Computed values

first intermediate in the aqueous cleavage of the Si-N bond of Si(NH₂)₃-NH₂ (a cluster model of silicon nitride) by F⁻, 2 further explicit waters, etchant at 1 mol/L, associative path; at this point: adduct | ωB97M-V/SMD//B3LYP-D4 | Wiberg bond index of the Si–N bond to the leaving group: 0.76 | IAO partial charge of the central Si: 1.74 e | partial charge on the leaving nitrogen from intrinsic atomic orbital analysis: -1.05 e | Si-F WBO (newly formed bond): 0.41